{"compound": "Pr2O3", "space_group": "P-3m1", "method": "PBEsol", "electronic density of states near the Fermi level (within about 0.2 eV) [states/eV per atom]": 2.253, "spin polarization near E_F [%]": 100, "largest atomic spin magnetic moment [Bohr magnetons]": 1.857}
{"compound": "B2 AlPd", "space_group": "Pm-3m", "system": "under uniaxial strain of +1.6% in the [110] direction, other dimensions fixed", "method": "PBE", "electronic density of states near the Fermi level (within about 0.2 eV) [states/eV per atom]": 0.329, "E(ε) − E(0) [meV per atom]": 2.539, "longitudinal stress in uniaxial tension (+) or compression (−) [GPa]": 3.497}
{"compound": "TaMoS4", "space_group": "P-6m2", "system": "+3% biaxial strain in the (0001) plane, other dimensions held", "method": "PBE+D3(BJ)", "electronic density of states near the Fermi level (within about 0.2 eV) [states/eV per atom]": 0.409, "E(ε) − E(0) [meV per atom]": 25.39, "average in-plane stress (tensile positive) [GPa]": 7.302}
{"compound": "Ti3Sn", "space_group": "Cmcm", "method": "PBE", "electronic density of states near the Fermi level (within about 0.2 eV) [states/eV per atom]": 0.954}
{"compound": "NbCr2Si6", "space_group": "C222", "system": "+2% biaxial strain in the (001) plane", "method": "TPSS", "electronic density of states near the Fermi level (within about 0.2 eV) [states/eV per atom]": 0.429}
{"compound": "Hf3Zr2CN4", "space_group": "R3m", "system": "+2% biaxial strain parallel to (10-10), zero out-of-plane strain", "method": "PBE", "electronic density of states near the Fermi level (within about 0.2 eV) [states/eV per atom]": 0.310}
{"compound": "hexagonal HfB2", "method": "LDA", "electronic density of states near the Fermi level (within about 0.2 eV) [states/eV per atom]": 0.098}
{"compound": "AlB2", "space_group": "P6/mmm", "method": "WC", "electronic density of states near the Fermi level (within about 0.2 eV) [states/eV per atom]": 0.125}
{"compound": "β-Pt2Si", "system": "+2.4% biaxial strain parallel to (0001), zero out-of-plane strain", "method": "PBEsol", "electronic density of states near the Fermi level (within about 0.2 eV) [states/eV per atom]": 0.191, "E(ε) − E(0) [meV per atom]": 22.59, "average in-plane stress (tensile positive) [GPa]": 9.413}
{"compound": "HfZrSe2Te2", "space_group": "P2/m", "method": "vdW-DF-cx", "electronic density of states near the Fermi level (within about 0.2 eV) [states/eV per atom]": 0.155}
{"compound": "Ga2AlInAs3Sb", "space_group": "Pmm2", "system": "-4.5% biaxial strain in the (010) plane", "method": "PBE", "electronic density of states near the Fermi level (within about 0.2 eV) [states/eV per atom]": 0.086}
{"compound": "Mn3Pd", "space_group": "Pm-3m", "method": "PBE", "remark": "not the ground state", "electronic density of states near the Fermi level (within about 0.2 eV) [states/eV per atom]": 1.246, "mean Fermi speed [10⁵ m/s]": 3.166, "spin polarization near E_F [%]": 17.19, "largest atomic spin magnetic moment [Bohr magnetons]": 0.500}
{"compound": "PrN2", "space_group": "Fm-3m", "system": "P = 6 GPa", "method": "r²SCAN+SOC", "electronic density of states near the Fermi level (within about 0.2 eV) [states/eV per atom]": 1.204}
{"compound": "TiNiAl2", "space_group": "Fm-3m", "method": "r2SCAN", "electronic density of states near the Fermi level (within about 0.2 eV) [states/eV per atom]": 0.637, "mean Fermi speed [10⁵ m/s]": 3.202, "spin polarization near E_F [%]": 47.95, "largest atomic spin magnetic moment [Bohr magnetons]": 1.187}
{"compound": "VNbN2", "space_group": "P3m1", "system": "on the lattice of TaNbN2", "method": "PBE", "electronic density of states near the Fermi level (within about 0.2 eV) [states/eV per atom]": 0.562, "mean Fermi speed [10⁵ m/s]": 2.180}
{"compound": "YRu2P2", "space_group": "I4/mmm", "system": "uniaxial [001] strain of -1%", "method": "PBEsol", "electronic density of states near the Fermi level (within about 0.2 eV) [states/eV per atom]": 0.364, "E(ε) − E(0) [meV per atom]": 1.153, "longitudinal stress in uniaxial tension (+) or compression (−) [GPa]": -2.441}
{"compound": "ordered In0.8Ga0.2Sb", "space_group": "R3m", "method": "PBE", "remark": "doubtful", "electronic density of states near the Fermi level (within about 0.2 eV) [states/eV per atom]": 0.031}
{"compound": "Ni3Sn4", "space_group": "C2/m", "system": "uniaxial [001] strain of -1%", "method": "PBEsol", "electronic density of states near the Fermi level (within about 0.2 eV) [states/eV per atom]": 0.409, "E(ε) − E(0) [meV per atom]": 0.788, "longitudinal stress in uniaxial tension (+) or compression (−) [GPa]": -1.401}
{"compound": "Cu", "space_group": "Fm-3m", "method": "PW91", "electronic density of states near the Fermi level (within about 0.2 eV) [states/eV per atom]": 0.302, "mean Fermi speed [10⁵ m/s]": 10.98, "isotropic shear modulus μ (Hill approximation) [GPa]": 48.74, "Hill Young's modulus E_H [GPa]": 130.9, "C11 [GPa]": 172.8, "C12 [GPa]": 121.5, "measured": "shear modulus 44 GPa (fcc), Young's modulus 124 GPa (wire), C11 168.4 GPa (fcc), C12 121 GPa (fcc, single crystal, 298 K)"}
{"compound": "GaSb2PAs2", "space_group": "I-4m2", "system": "at the lattice parameters of GaAl2PAs2", "method": "PBE", "electronic density of states near the Fermi level (within about 0.2 eV) [states/eV per atom]": 0.517}
{"compound": "KBa6Sc", "space_group": "P-6m2", "method": "PW91", "electronic density of states near the Fermi level (within about 0.2 eV) [states/eV per atom]": 2.001}
{"compound": "TaVH", "space_group": "Cm", "system": "-1% biaxial strain in the (001) plane", "method": "r2SCAN", "electronic density of states near the Fermi level (within about 0.2 eV) [states/eV per atom]": 0.585, "mean Fermi speed [10⁵ m/s]": 4.642}
{"compound": "Nb2CSi", "space_group": "R-3m", "method": "PW91", "electronic density of states near the Fermi level (within about 0.2 eV) [states/eV per atom]": 0.675, "mean Fermi speed [10⁵ m/s]": 4.822}
{"compound": "Ge2Si", "space_group": "I4/mmm", "method": "PBEsol", "electronic density of states near the Fermi level (within about 0.2 eV) [states/eV per atom]": 0.457, "mean Fermi speed [10⁵ m/s]": 12.24}
{"compound": "WAsBi", "space_group": "Pmn21", "system": "at the lattice parameters of WSbBi", "method": "PBEsol", "remark": "doubtful: the cells may differ in a second way, such as a distortion that only some of them made, so their differences needn't come from the stated change", "electronic density of states near the Fermi level (within about 0.2 eV) [states/eV per atom]": 0.471}
{"compound": "Pt2Ni3Ge2Si3", "space_group": "P3m1", "system": "P = 12 GPa", "method": "SCAN", "electronic density of states near the Fermi level (within about 0.2 eV) [states/eV per atom]": 0.399}
{"compound": "GeSi3C", "space_group": "R3m", "system": "(0001) plane strained biaxially by +1.2%", "method": "PBE", "electronic density of states near the Fermi level (within about 0.2 eV) [states/eV per atom]": 0.081, "E(ε) − E(0) [meV per atom]": 2.620, "average in-plane stress (tensile positive) [GPa]": 2.177}
{"compound": "Au3Cu", "space_group": "Pm-3m", "system": "+2% uniaxial strain along [001], other dimensions held", "method": "r²SCAN+D4", "remark": "doubtful", "electronic density of states near the Fermi level (within about 0.2 eV) [states/eV per atom]": 0.318}
{"compound": "ordered Sn0.25Ge0.125Si0.625", "space_group": "P3m1", "method": "optB88-vdW", "electronic density of states near the Fermi level (within about 0.2 eV) [states/eV per atom]": 0.192}
{"compound": "AuAgSn2", "space_group": "Pmma", "method": "PBEsol", "electronic density of states near the Fermi level (within about 0.2 eV) [states/eV per atom]": 0.341}
{"compound": "Sr2NiMoS6", "space_group": "Fm-3m", "method": "r2SCAN", "electronic density of states near the Fermi level (within about 0.2 eV) [states/eV per atom]": 0.646}
{"compound": "PtCuAl2", "space_group": "P4mm", "system": "on the lattice of NiCuAl2", "method": "PBE", "electronic density of states near the Fermi level (within about 0.2 eV) [states/eV per atom]": 0.243, "mean Fermi speed [10⁵ m/s]": 8.281}